DFT results

We ran DFT (PBEsol) on Hf substituting for V in ScVO4 [Cmcm] (1 in 6) and found that its substitution energy is 1.0 eV.
When a freestanding sheet of MoReS3Te [Pmn2_1] (layer count 2) is calculated with HSE06+D3(BJ) (remark: doubtful: the differences between the cells may be largely numerical noise or rounding), the density of states within about 0.2 eV of the Fermi level is 0.404 states/eV per atom.
We ran r2SCAN+SOC on gold-site silver (8-fold site) in Sr3Au3Al2 [P2_1/m] (1/12 substitution) (remark: doubtful: it includes the strain energy of another functional's geometry) and found that its substitution energy is 1.2 eV.
When Ge substituting for Si in A15 Nb3Si [Pm-3n] (1 in 8) is calculated with HSE12s, the density of states within about 0.4 eV of the Fermi level is 0.874 states/eV per atom.
We ran BEEF-vdW on As substituting for Sb in Sc4SbTe3 [Cmmm] (1 in 4) (remark: doubtful: it includes the strain energy of another functional's geometry) and found that its substitution energy is -1.1 eV.
When a neutral Ta vacancy (site 3 of 3) in Zr3Ta5C8 [C2/m] (48-atom cell) is calculated with v2-sregTM, the density of states within about 0.4 eV of the Fermi level is 0.278 states/eV per atom.
When CaCuAs [P-6m2] is calculated with DFT (r2SCAN), the density of states within about 0.2 eV of the Fermi level is 0.238 states/eV per atom and the mean Fermi velocity is 4.044 10⁵ m/s.
When oxygen-site phosphorus (site 2 of 3) in ScAu3O6 [P-1] (16.7% P-doped) is calculated with DFT (PBEsol), the calculated widest gap near the Fermi level is 1.493 eV and the calculated gap between filled and empty levels is 0.000 eV.
When the (10-10) surface of Mg3RhPt2In3 [P-62m] (13.3 Å film) is calculated with DFT (PBEsol), the mean distance to the nearest neighbour is 2.710 Å, the distance between the film's outermost nuclei is 11.56 Å and the shortest distance between two atoms is 2.654 Å.
We ran DFT (PBEsol) on LaRhGe [I4_1md] and found that its lowest optical phonon at the zone centre (negative if imaginary) is 26.22 cm⁻¹.
When CoPtCu12 [R-3] is calculated with DFT (r2SCAN) (remark: not the ground state), the density is 10.22 g/cm³, the mean distance to the nearest neighbour is 2.522 Å, the lattice constant a is 6.764 Å, the lattice constant c is 12.51 Å, the mean distance from Pt to its 12 nearest neighbours is 2.586 Å and the mean distance from Co to its 12 nearest neighbours is 2.539 Å.
When a (1 0 0) slab of cadmium selenate [Pmn2_1] (6.6 Å thick) is calculated with HSE06@PBE, the ionization potential is 9.1 eV.